Calculated properties

spinel NiFeAlO₄ (#74); PBE+U; lattice constant a: 5.823 Å; lattice constant b: 6.045 Å; lattice constant c: 8.244 Å